HfCl4 adsorbed on a full inhibitor layer of CF3C2H4SH (bound by CF3C2H4SH + OH* → C3H4SF3* + H2O; 3.3 per nm²), less one molecule per cell, on OH-terminated amorphous HfO$_{2}$ (6.7 OH nm⁻²) (slab cell with a surface area of 1.19 nm²) was studied in transition-state theory on HSE06-D3(BJ)//r2SCAN+rVV10 (remark: not checked against measurements; one patch of a glass that a learned potential made; with estimated vibrations), where its activation energy of non-dissociative desorption at 250 °C (Arrhenius) equals 1.65 eV, its 150 °C rate constant for desorption as the intact molecule, as log10(k/s⁻¹) equals -2.5, its 250 °C rate constant for desorption as the intact molecule, as log10(k/s⁻¹) equals 1.3 and its 350 °C rate constant for desorption as the intact molecule, as log10(k/s⁻¹) equals 3.8.
The reaction Mo(CO)6 → Mo(CO)5* + CO* at a full inhibitor layer of butanethiol (bound by BuSH → C4H9S* + ½ H2; 5.6 per nm²) on bare TiN(100) (1.78 nm² cell) was studied in r2SCAN+rVV10 (remark: not checked against measurements; from a constrained structure, not a true saddle; its electronic state is in doubt; the reference layer relaxed to a lower form), where its E$_{a}$ from the adsorbed state equals 5.08 eV.